Calculated properties

Compound	Space group	System	Functional	Remark	Result
Na3BP2	P2_1/c	vacancy on the phosphorus sublattice (V_P), Wyckoff position 4e at (0.45, 0.06, 0.73)	r²SCAN with HSE06 band edges	further charges may be stable	transition level above valence band (+1/0) 1.75 eV; transition level below conduction band (+1/0) 0.86 eV; transition level above valence band (0/-1) 2.30 eV; transition level below conduction band (0/-1) 0.31 eV
barium arsenide BaAs2	Pc	(001) slab, As-terminated, with As and BaAs beneath, from the bulk band edges	r²SCAN+rVV10	-	ionization potential 3.8 eV
molybdenum nitride MoN2	P6_3/mmc	vacancy on the molybdenum sublattice (V_Mo)	r²SCAN with HSE06 band edges	further charges may be stable	zero phonon line (hole capture at charge -2) 0.82 eV; relaxation energy (hole capture at charge -2) 0.06 eV; emission peak if radiative (hole capture at charge -2) 0.76 eV; emission width at 300 K (hole capture at charge -2) 0.13 eV
magnesium molybdenum silicide MgMo2Si2	P4/mbm	(100) slab, terminated by a half layer of Mg, with Si beneath	r2SCAN	-	tensile surface stress averaged over directions 2.6 N/m
As2Se2S	C2/m	substitutional germanium impurity at the arsenic site (Ge_As), Wyckoff site 4i, x = 0.11, y = 0, z = 0.42	HSE06	-	transition level above valence band (+1/-1) 0.21 eV; transition level below conduction band (+1/-1) 0.90 eV
copper indium hafnium sulfide CuInHfS4	Imma	substitutional cobalt impurity at the hafnium site (Co_Hf), growth conditions most conducive to defect formation	r²SCAN with HSE06 band edges	-	formation energy with Fermi level at valence band top (charge 0) 1.58 eV; formation energy with Fermi level at valence band top (charge -1) 1.60 eV; formation energy with Fermi level at valence band top (charge -2) 2.79 eV
InAsSe3	Cmc2_1	selenium antisite on the arsenic site (Se_As), growth conditions most conducive to defect formation	r²SCAN+rVV10 with HSE06 band edges	further charges may be stable	formation energy with Fermi level at valence band top (charge +1) 0.35 eV; formation energy with Fermi level at valence band top (charge 0) 0.97 eV; formation energy with Fermi level at valence band top (charge -1) 1.60 eV
Ga2TeSe2	I4_1md	substitutional fluorine impurity at the selenium site (F_Se), growth conditions most conducive to defect formation	r²SCAN+rVV10 with HSE06 band edges	-	formation energy with Fermi level at valence band top (charge +1) 0.30 eV; formation energy with Fermi level at valence band top (charge 0) 1.84 eV; formation energy with Fermi level at valence band top (charge -1) 2.75 eV
α-GeS	-	substitutional gallium impurity at the germanium site (Ga_Ge)	r²SCAN+rVV10 with HSE06 band edges	-	emission width at 300 K (electron capture at charge 0) 0.30 eV
mercury zinc telluride Hg2ZnTe3	Cc	vacancy on the mercury sublattice (V_Hg), 4a position (0, 0.08, 0), optimal growth conditions for forming this defect	r²SCAN+rVV10 with HSE06 band edges	further charges may be stable	formation energy with Fermi level at valence band top (charge +2) 1.92 eV; formation energy with Fermi level at valence band top (charge 0) 1.38 eV; formation energy with Fermi level at valence band top (charge -2) 1.58 eV
lanthanum zinc aluminum germanide LaZn2AlGe	P4/nmm	(001) slab, terminated by a half layer of Zn, with Ge beneath	r2SCAN	-	tensile surface stress averaged over directions 0.2 N/m
monoclinic HfO2	P2_1/c	complex of an interstitial lithium atom and a substitutional carbon impurity at the oxygen site (Li_i–C_O)	HSE06	the host may rearrange around C_O–Li_i(+7); C_O–Li_i(+7) may not be converged; the host may rearrange around C_O(+6); C_O(+6) may not be converged	binding energy (positive if they attract) (C_O(+6) + Li_i(+1) → C_O–Li_i(+7)) -0.90 eV
ordered Cd0.5Zn0.5Te	I-42d	substitutional lithium impurity at the zinc site (Li_Zn)	HSE06	-	transition level above valence band (0/-1) 0.05 eV; transition level below conduction band (0/-1) 1.83 eV
barium zinc oxide Ba2ZnO3	C2/c	(10-1) slab, BaZn-terminated, with BaO2 beneath, from the bulk band edges	HSE06	-	ionization potential 4.2 eV
chromium vanadium molybdenum oxide CrVMoO7	P-1	(011) slab, O-terminated, with O, V and O beneath, from the bulk band edges	HSE06	-	ionization potential 9.3 eV
WNi4	I4/m	(110) surface, ending in Ni over Ni and W	r2SCAN	-	tensile surface stress averaged over directions 1.5 N/m